Simulation summary

At the optB86b-vdW level, a neutral Ba vacancy (site 1 of 2) in Ba3ScHf2O9 (P-3m1) (30-atom cell) shows a DOS near E$_F$ (about ±0.4 eV) of 0.794 states/eV per atom.

At the r²SCAN level, the $\mathrm{Cd_{Ag}}$ defect in AgPd$_5$P (P4/mmm, No. 123) (1 in 4) shows a DOS near E$_F$ (about ±0.4 eV) of 0.456 states/eV per atom.

At the GGA-PBEsol level, CaBiS2Cl (C2/m) shows a S-wave velocity of the polycrystalline material of 1.994 km/s and a Debye temperature Θ$_D$ from the average sound velocity of 223.9 K.

At the r²SCAN level, Ni$_9$Fe$_2$Mn (Cmmm, No. 65) shows a formation energy of -0.2 eV atom⁻¹.

At the r²SCAN level, the CuAg$_2$Co$_2$(11$\bar{2}$0) surface (R3m, No. 160) (6.6 Å film) shows a DOS near E$_F$ (about ±0.2 eV) of 0.467 states/eV per atom, a spin polarization near E$_F$ of -33.90 % and a highest spin magnetic moment among all atomic sites of 2.104 μB.

At the LDA level, the AlAuCa(10$\bar{1}$0) surface (P$\bar{6}$2m, No. 189) (18.5 Å film) (remark: doubtful: it includes the strain energy of another functional's geometry) shows a surface formation energy of 1.1 J m⁻².

At the HSE level, Sn$_2$CdZnCu$_4$S$_8$ (C2, No. 5) shows a formation energy of -0.5 eV atom⁻¹.

According to HSE, Ti4Ga5Sn (P4/m) (remark: doubtful: it includes the strain energy of another functional's geometry) has a formation energy of -0.5 eV atom⁻¹.

According to HISS, Cr$_2$La$_3$N$_6$ (I4/mmm, No. 139) (remark: doubtful) has a magnetization M of 0.3 μB per atom.

According to MACE-MPA-0 (machine-learned potential), Y$_2$Mg$_6$Ca (P6/mmm, No. 191) (remark: without LO-TO splitting) has a highest phonon wavenumber at q = 0 (without LO–TO splitting) of 231 cm^-1.

According to r²SCAN, InKCs$_2$Br$_4$ (P2/m, No. 10) has a calculated widest DOS gap near the Fermi level E$_F$ of 3.180 eV and a calculated HOMO-LUMO gap of 3.180 eV.

At the LDA level, the orthorhombic GaAgS$_2$(010) surface (4.0 Å film) (remark: doubtful: it includes the strain energy of another functional's geometry) shows a surface formation energy of 0.5 J m⁻².